First-principles data

free-standing (201) slab of antipolar orthorhombic (Pbca) Hf0.5Zr0.5O2 with 8 cation layers, indexed on a 10.0 × 5.2 × 5.1 Å cell, Hf and Zr in alternate planes, with 3 H2O taken up on each face per 75 Å² cell
functional: r2SCAN+rVV10
remark: not checked against measurements; sensitive to the arrangement of H
interlayer separation Δz between cation planes 7 and 8 (plane 1 on the higher-vacuum-level side): 1.679 Å